DFT results

one-shot HSE06 on r2SCAN+rVV10 orbitals and geometries run on vacuum-separated ZrO2 (001) slab containing 6 cation layers and constructed from the monoclinic structure (space group P21/c), 2×1 cell with bare faces: 1 Be substituted for Zr, 1 V_O, 54 Å² cell, dopant layer = 2nd cation layer from the surface (remark: not checked against measurements) finished: doping energy per Be atom, wurtzite BeO source and m-ZrO2 sink = 1.718 eV per Be